Calculated properties

LAK on r2SCAN geometries gives bulk InP (F-43m) in which 3.12% of the indium sites are occupied by mercury (impurity density 6.1×10²⁰ cm⁻³) (periodic array of neutral dopants, at the undoped r2SCAN+rVV10 lattice, no spin-orbit coupling) (remark: not checked against measurements) an ε_v − ε_F of 0.149 eV and an E_C − E_F of 1.649 eV. harmonic transition-state theory on r2SCAN+rVV10//rev-vdW-DF2 gives AlHCl2* → AlCl2* + H* on the Al-terminated Ni2Al3(10-11) surface (remark: the same calculation in rev-vdW-DF2 missed its lab check on barriers) a base-10 logarithm of the forward reaction rate constant in s⁻¹ at 200 °C of 7.3, a base-10 logarithm of the forward reaction rate constant in s⁻¹ at 300 °C of 8.3, a base-10 logarithm of the forward reaction rate constant in s⁻¹ at 400 °C of 9.0, a common logarithm of the rate constant of the back reaction in s⁻¹ per site, at 300 °C and unit coverages of 10.2 and a log10 of the reaction probability per gas-surface collision at 300 °C of 0.0. HSE06 on r2SCAN geometries predicts that an In atom (bonded to 4 O; 2.97 Å from the defect) at an O vacancy (charge +2; the missing O was bonded to 4 In; nearest metals In at 2.3 Å, In at 2.4 Å, In at 2.5 Å, In at 2.8 Å and In at 3.0 Å) in amorphous In-Ga-O with In:Ga = 2:1 (remark: such values missed their lab check, which had only other elements; a learned potential made the glass) has a QCC C_Q for In-115 of 263 MHz. RPBE predicts that InAs [No. 216] (in uniaxial strain normal to (111), lateral lattice held) has a true tensile stress σ at ε = 15% of 7.12 GPa, a true tensile stress σ at ε = 15.8% of 7.02 GPa, a true tensile stress σ at ε = 16.5% of 6.88 GPa and a true tensile stress σ at ε = 18% of 6.46 GPa. r2SCAN+rVV10 predicts that wurtzite GaN with Nd on 25% of the cation sites (stress-free, one quasi-random Ga36Nd12N48 cell, lowest unconstrained path found for polarization reversal in 48 formula units) (remark: the saddle is unconfirmed; 4f levels left out) has a saddle-point volume per cation site of 26.84 Å³, a (c/a)_TS of 1.625 and a calculated band-gap energy (at the transition state) of 1.70 eV. rev-vdW-DF2 gives an ordered monolayer of the amine C18H39N (R-NH2 → RNH2*, R = octadecyl) on bare tetragonal SrTiO3(001), SrO-ended (4.95 molecules per nm², 3 per cell) (remark: this kind of calculation missed its lab check) a ML thickness (top atom of uncoated substrate to top atom of film, leaving out H) of 21.6 angstrom. collision theory for hard spheres 5 Å across gives the homogeneous gas reaction PtCl2(CO)2 + GeH2 → Pt(GeH2Cl)Cl(CO)2 (bond insertion) (remark: not checked against measurements; no saddle was found, and the real rate may be far lower; may be far slower at low pressure) a log10 k_∞ at 100 °C (upper limit, k_∞ in cm³ molecule⁻¹ s⁻¹) of -9.5, a log10 k_∞ at 200 °C (upper limit, k_∞ in cm³ molecule⁻¹ s⁻¹) of -9.5, a log10 k_∞ at 300 °C (upper limit, k_∞ in cm³ molecule⁻¹ s⁻¹) of -9.5 and a log10 k_∞ at 400 °C (upper limit, k_∞ in cm³ molecule⁻¹ s⁻¹) of -9.4. r2SCAN+rVV10 gives a gain peak (mostly the twist of CH2 bonded to two C; the higher in wavenumber of 2 such) in the infrared difference spectrum (after less before, reacting groups only, field normal to the surface, 20 cm-1 line width) of the step O-H* + Ir(EtCp)(cod) → O-Ir(cod)* + EtCpH (cod = 1,5-cyclooctadiene) on hydroxylated α-cristobalite SiO2(101) (single silanols, 4.9 OH/nm²) (1.6 nm² cell) (remark: not checked against measurements; the product may have lower forms) an IR intensity gain per cell, expressed as a single line of equal peak height of 2.3 km/mol. HSE06 predicts that the (Mg_Hf–Mg_Hf) defect complex in polar orthorhombic HfO2 [No. 29] (in its lowest form at each charge) (remark: not checked against measurements) has a relaxation volume at charge -2, Fermi level at the top of the valence band of 4.6 Å³, an Ω_rel for q = -2 with E_F at the conduction-band minimum of 1.8 Å³, a slope of defect formation energy vs. (001) biaxial tensile strain, charge state -2, Fermi level at VBM of 6 meV/% and a formation energy strain slope, uniaxial tension ∥ [100], q = -2, E_F − E_VBM = 0 of 71 meV/%. transition-state theory on r2SCAN+rVV10 gives the reaction As-Se + NH3 → As-NH2 + H-Se of one molecule with one As-Se bond in glassy As2Se3 (at one 2.5 Å bond picked as typical, with the attacked As bonded to 3 Se, and the leaving Se to 2 As at an angle of 88° to the bond) (remark: not checked against measurements; a learned potential made the glass; may be several orders of magnitude too high; the attacked bond doesn't fully break; no tunnelling or back reaction) a log₁₀ of the elementary-step rate constant in s⁻¹ once the molecule has reached the bond, at 25 °C of -6.1 and a log10 per-bond rate (s⁻¹, equilibrated with 1 bar of gas, 25 °C) of -14.8. PBEsol gives an individual Os adatom on monolayer graphene (remark: the same calculation in r2SCAN+rVV10 missed its lab check on metal adatoms) an adsorption energy referenced to the isolated gas-phase atom (negative if bound) of -1.749 eV. LDA predicts that Mn substituting for Ni at the (011) twin boundary in MnP-type NiSi (1.51 solute atoms per nm²) (remark: the functionals differ on the solute's moment) has a magnetic moment of the Mn solute of 0.00 μ_B.